Calculated properties

Within PBEsol (partly with r2SCAN force constants) + T-matrix and Boltzmann transport, Nb incorporated on the Si sublattice in β-silicon nitride (q = +1, n_def = 1 × 10²⁰ cm⁻³, no scattering by free carriers) (remark: the same calculation in r2SCAN missed its lab check on dopants that give free carriers; the defect's scattering is probably a little low; this method makes the pure crystal's conductivity far too high) is found to have an average rate of phonon scattering by defects at 2 THz of 3.3 ns⁻¹, an average rate of phonon scattering by defects at 3 THz of 50 ns⁻¹, an average rate of phonon scattering by defects at 4 THz of 230 ns⁻¹, an average rate of phonon scattering by defects at 6 THz of 160 ns⁻¹, an average rate of phonon scattering by defects at 8 THz of 120 ns⁻¹ and an average rate of phonon scattering by defects at 12 THz of 97 ns⁻¹.

Within HSE06 (partly with r2SCAN force constants) + T-matrix and Boltzmann transport, Zr on Si's site in zinc-blende GeSi (F-43m) (ordered model, neutral, Zr relaxed off the site, 1e20 defects/cm³) (remark: the same calculation in r2SCAN missed its lab check; from a small supercell, whose images affect the defect strongly; the real, disordered material conducts heat much less well) is found to have an average rate of phonon scattering by defects at 0.5 THz of 0.056 ns⁻¹, an average rate of phonon scattering by defects at 1 THz of 1.1 ns⁻¹, an average rate of phonon scattering by defects at 1.5 THz of 8.9 ns⁻¹, an average rate of phonon scattering by defects at 2 THz of 130 ns⁻¹, an average rate of phonon scattering by defects at 3 THz of 140 ns⁻¹ and an average rate of phonon scattering by defects at 4 THz of 100 ns⁻¹.

Within PBEsol (partly with r2SCAN force constants) + T-matrix and Boltzmann transport, As incorporated on the Ga sublattice in GaP (gallium phosphide) (neutral defects at 1e20 cm⁻³) (remark: the same calculation in r2SCAN missed its lab check; from a small supercell, whose images affect the defect strongly; the force constants are rough) is found to have an average rate of phonon scattering by defects at 0.5 THz of 0.22 ns⁻¹, an average rate of phonon scattering by defects at 1 THz of 5.1 ns⁻¹, an average rate of phonon scattering by defects at 1.5 THz of 68 ns⁻¹, an average rate of phonon scattering by defects at 2 THz of 240 ns⁻¹ and an average rate of phonon scattering by defects at 3 THz of 50 ns⁻¹.

Within HSE06 (partly with r2SCAN force constants) + T-matrix and Boltzmann transport, Al incorporated on the C sublattice in 4H-silicon carbide (hexagonal C position in the 4H lattice, charge q = +1, 2 unpaired e⁻, free-carrier scattering omitted, defects at 1E20/cm3) (remark: the same calculation in r2SCAN missed its lab check on dopants that give free carriers; the defect's scattering is probably a little low; leaves out scattering by the defect's spin or reorientation; from a small supercell, whose images affect the defect strongly) is found to have an average rate of phonon scattering by defects at 2 THz of 0.83 ns⁻¹, an average rate of phonon scattering by defects at 3 THz of 5.5 ns⁻¹, an average rate of phonon scattering by defects at 4 THz of 46 ns⁻¹, an average rate of phonon scattering by defects at 6 THz of 230 ns⁻¹, an average rate of phonon scattering by defects at 8 THz of 220 ns⁻¹ and an average rate of phonon scattering by defects at 12 THz of 140 ns⁻¹.

Within r2SCAN + T-matrix and Boltzmann transport, La incorporated on the Ga sublattice in GaAs (gallium arsenide) (neutral charge state, relaxed off-site La, defect density 1e20 cm^-3) (remark: this method missed its lab check; rough, as an atom is too loosely held to be harmonic) is found to have an average rate of phonon scattering by defects at 0.5 THz of 0.19 ns⁻¹, an average rate of phonon scattering by defects at 1 THz of 120 ns⁻¹, an average rate of phonon scattering by defects at 1.5 THz of 130 ns⁻¹, an average rate of phonon scattering by defects at 2 THz of 95 ns⁻¹, an average rate of phonon scattering by defects at 3 THz of 73 ns⁻¹ and an average rate of phonon scattering by defects at 4 THz of 85 ns⁻¹.

Within HSE06 (partly with r2SCAN force constants) + T-matrix and Boltzmann transport, P incorporated on the Mg sublattice in MgO (magnesium oxide) (q = +3, n_def = 1 × 10²⁰ cm⁻³, no scattering by free carriers) (remark: the same calculation in r2SCAN missed its lab check on dopants that give free carriers; the defect's scattering is probably a little low) is found to have an average rate of phonon scattering by defects at 2 THz of 0.95 ns⁻¹, an average rate of phonon scattering by defects at 3 THz of 4.1 ns⁻¹, an average rate of phonon scattering by defects at 4 THz of 13 ns⁻¹, an average rate of phonon scattering by defects at 6 THz of 140 ns⁻¹, an average rate of phonon scattering by defects at 8 THz of 130 ns⁻¹ and an average rate of phonon scattering by defects at 12 THz of 200 ns⁻¹.

K incorporated on the Ga sublattice in GaN (gallium nitride) (q = -2, n_def = 1 × 10²⁰ cm⁻³, no scattering by free carriers) was studied in HSE06 (partly with r2SCAN force constants) + T-matrix and Boltzmann transport (remark: the same calculation in r2SCAN missed its lab check on dopants that give free carriers; the defect's scattering is probably a little low), where its average rate of phonon scattering by defects at 1 THz equals 0.30 ns⁻¹, its average rate of phonon scattering by defects at 1.5 THz equals 1.6 ns⁻¹, its average rate of phonon scattering by defects at 2 THz equals 6.5 ns⁻¹, its average rate of phonon scattering by defects at 3 THz equals 150 ns⁻¹, its average rate of phonon scattering by defects at 4 THz equals 99 ns⁻¹ and its average rate of phonon scattering by defects at 6 THz equals 59 ns⁻¹.

Within r2SCAN + T-matrix and Boltzmann transport, Si incorporated on the Hf sublattice in monoclinic hafnium oxide (P2_1/c) (neutral charge state, relaxed off-site Si, defect density 1e20 cm^-3) (remark: this method missed its lab check; the host's anharmonic force constants fit less well than usual) is found to have an average rate of phonon scattering by defects at 1.5 THz of 8.7 ns⁻¹, an average rate of phonon scattering by defects at 2 THz of 35 ns⁻¹, an average rate of phonon scattering by defects at 3 THz of 88 ns⁻¹, an average rate of phonon scattering by defects at 4 THz of 100 ns⁻¹, an average rate of phonon scattering by defects at 6 THz of 120 ns⁻¹ and an average rate of phonon scattering by defects at 8 THz of 160 ns⁻¹.

P incorporated on the Ga sublattice in monoclinic gallium oxide (1 × 10²⁰ defects per cm³ on tetrahedral gallium sites, each of charge +2, excluding scattering by free electrons and holes) was studied in HSE06 (partly with r2SCAN force constants) + T-matrix and Boltzmann transport (remark: the same calculation in r2SCAN missed its lab check on dopants that give free carriers; the defect's scattering is probably a little low; the longest shear waves are probably too slow), where its average rate of phonon scattering by defects at 1 THz equals 0.62 ns⁻¹.

The Li interstitial in InAs (indium arsenide) (q = +1, n_def = 1 × 10²⁰ cm⁻³, no scattering by free carriers) was studied in HSE06 (partly with r2SCAN force constants) + T-matrix and Boltzmann transport (remark: the same calculation in r2SCAN missed its lab check on dopants that give free carriers; the defect's scattering is probably a little low), where its average rate of phonon scattering by defects at 0.5 THz equals 0.018 ns⁻¹, its average rate of phonon scattering by defects at 1 THz equals 0.57 ns⁻¹, its average rate of phonon scattering by defects at 1.5 THz equals 11 ns⁻¹ and its average rate of phonon scattering by defects at 2 THz equals 42 ns⁻¹.

Fe incorporated on the Ga sublattice in rhombohedral ZnInGaO4 (indium gallium zinc oxide) (R3m) (ordered approximant, q = +1 defect with 4 unpaired e⁻, 1E20 defects/cc, free-carrier scattering not included) was studied in PBEsol (partly with r2SCAN force constants) + T-matrix and Boltzmann transport (remark: the same calculation in r2SCAN missed its lab check on dopants that give free carriers; the defect's scattering is probably a little low; leaves out scattering by the defect's spin or reorientation; the change in the bonds probably reaches beyond the atoms calculated; the real, disordered material conducts heat much less well), where its average rate of phonon scattering by defects at 0.5 THz equals 0.0049 ns⁻¹, its average rate of phonon scattering by defects at 1 THz equals 0.061 ns⁻¹, its average rate of phonon scattering by defects at 1.5 THz equals 0.27 ns⁻¹, its average rate of phonon scattering by defects at 2 THz equals 0.88 ns⁻¹, its average rate of phonon scattering by defects at 3 THz equals 11 ns⁻¹ and its average rate of phonon scattering by defects at 4 THz equals 16 ns⁻¹.

Within r2SCAN + T-matrix and Boltzmann transport, a Bi substitutional in Si (silicon) (q = +1, n_def = 1 × 10²⁰ cm⁻³, no scattering by free carriers) (remark: this method missed its lab check on dopants that give free carriers) is found to have an average rate of phonon scattering by defects at 1 THz of 1.8 ns⁻¹, an average rate of phonon scattering by defects at 1.5 THz of 24 ns⁻¹, an average rate of phonon scattering by defects at 2 THz of 760 ns⁻¹, an average rate of phonon scattering by defects at 3 THz of 59 ns⁻¹, an average rate of phonon scattering by defects at 4 THz of 72 ns⁻¹ and an average rate of phonon scattering by defects at 6 THz of 85 ns⁻¹.

Within r2SCAN + T-matrix and Boltzmann transport, a Mg substitutional in diamond (carbon) (q = -2, n_def = 1 × 10²⁰ cm⁻³, no scattering by free carriers) (remark: this method missed its lab check on dopants that give free carriers) is found to have an average rate of phonon scattering by defects at 4 THz of 0.56 ns⁻¹, an average rate of phonon scattering by defects at 6 THz of 4.2 ns⁻¹, an average rate of phonon scattering by defects at 8 THz of 53 ns⁻¹, an average rate of phonon scattering by defects at 12 THz of 120 ns⁻¹, an average rate of phonon scattering by defects at 16 THz of 170 ns⁻¹ and an average rate of phonon scattering by defects at 24 THz of 120 ns⁻¹.

Within HSE06 (partly with r2SCAN force constants) + T-matrix and Boltzmann transport, the Ni interstitial in AlAs (aluminum arsenide) (neutral defects at 1e20 cm⁻³) (remark: the same calculation in r2SCAN missed its lab check; rough, as an atom is too loosely held to be harmonic) is found to have an average rate of phonon scattering by defects at 0.5 THz of 0.016 ns⁻¹, an average rate of phonon scattering by defects at 1 THz of 0.38 ns⁻¹, an average rate of phonon scattering by defects at 1.5 THz of 4.6 ns⁻¹, an average rate of phonon scattering by defects at 2 THz of 28 ns⁻¹, an average rate of phonon scattering by defects at 3 THz of 69 ns⁻¹ and an average rate of phonon scattering by defects at 4 THz of 73 ns⁻¹.

H incorporated on the P sublattice in InP (indium phosphide) (neutral, off-site H, vacancy–interstitial-like, defect concentration 1×10²⁰ cm⁻³) was studied in HSE06 (partly with r2SCAN force constants) + T-matrix and Boltzmann transport (remark: the same calculation in r2SCAN missed its lab check), where its average rate of phonon scattering by defects at 0.5 THz equals 0.15 ns⁻¹, its average rate of phonon scattering by defects at 1 THz equals 4.3 ns⁻¹, its average rate of phonon scattering by defects at 1.5 THz equals 85 ns⁻¹, its average rate of phonon scattering by defects at 2 THz equals 59 ns⁻¹ and its average rate of phonon scattering by defects at 3 THz equals 66 ns⁻¹.

Within PBEsol (partly with r2SCAN force constants) + T-matrix and Boltzmann transport, As incorporated on the O sublattice in corundum (alumina) (q = -1, n_def = 1 × 10²⁰ cm⁻³, no scattering by free carriers) (remark: the same calculation in r2SCAN missed its lab check on dopants that give free carriers; the defect's scattering is probably a little low) is found to have an average rate of phonon scattering by defects at 2 THz of 3.8 ns⁻¹, an average rate of phonon scattering by defects at 3 THz of 140 ns⁻¹, an average rate of phonon scattering by defects at 4 THz of 110 ns⁻¹, an average rate of phonon scattering by defects at 6 THz of 310 ns⁻¹, an average rate of phonon scattering by defects at 8 THz of 210 ns⁻¹ and an average rate of phonon scattering by defects at 12 THz of 250 ns⁻¹.